Computed values

We ran r2SCAN+D3(BJ)-ATM on Ge substituting for Al in InAlPAs in I212121 (1 in 8) and found that its energy of substitution is 2.2 eV. When a (100)-oriented surface of Y8Ag2Ga in No. 12 (8.4 Å thick film) is calculated with DFT-r2SCAN, the γ_surf is 1.2 J/m^2. When Al(B) (6-fold site) in oP10-FeB4 (site fraction 1/32) is calculated with DFT-HSE06, the energy of substitution is 2.8 eV. When a (0001)-oriented slab of CaY3 (thickness ≈ 11 Å, indexed as {0001} in the underlying hexagonal cell) is calculated with DFT-PBEsol, the work function is 3.2 eV. We ran DFT-HSE06 on Sr2Au3Ga in No. 25 and found that its near-Fermi-level density of states (DOS, window half-width ≈ 0.4 eV) is 0.457 states/eV per atom. We ran DFT-PBEsol on V(Si)^0 (site 1 of 2) in TiSi3O8 in No. 5 (pure-element reservoirs, 24-atom supercell) and found that its E_f is 16.3 eV. We ran r2SCAN+SOC on Nb5Bi in No. 65 and found that its near-Fermi-level density of states (DOS, window half-width ≈ 0.2 eV) is 0.768 states/eV per atom. We ran PET-OMat-S (machine-learned potential) on V(Si)^0 (next to 3 Ge, 3 Mo, 2 Si and 2 Ta) in TaMo3Ge4Si4 in No. 6 (pure-element reservoirs, 24-atom supercell) and found that its E_f is 3.1 eV. When the (100) surface of Mo3Al8 in C2/m (9.0 Å film) is calculated with MGGAC, the near-Fermi-level density of states (DOS, window half-width ≈ 0.2 eV) is 0.434 states/eV per atom. When a neutral Cl vacancy in CsMnBiCl6 in P312 (27-atom cell) is calculated with DFT-PBEsol, the total magnetic moment per cell is 14 μ_B and the max. atomic spin moment ms is 4.435 μ_B. We ran DFT-r2SCAN on Li2HgBr4 in No. 82 and found that its B0 is 14 GPa. We ran WC on a (11-20)-oriented surface of SrCuAs in No. 194 (4.2 Å thick film) and found that its electron affinity is 2.0 eV. We ran PET-OMAD-S (machine-learned potential) on V(Sb)^0 in a sheet of SiSbSe3 (pure-element reservoirs, 30-atom supercell) and found that its E_f is 1.9 eV. When Ga(Al) in ReO3-type AlF3 (site fraction 1/16) is calculated with DFT-HSE06, the energy of substitution is 4.0 eV. When a (110)-oriented surface of FeCo2Pt3Ni2 in No. 99 (9.4 Å thick film) is calculated with DFT-r2SCAN, the work function is 4.9 eV. When As(S) in MgCd2HgS4 in No. 121 (site fraction 1/16) is calculated with DFT-PBEsol (remark: doubtful), the energy of substitution is 2.3 eV.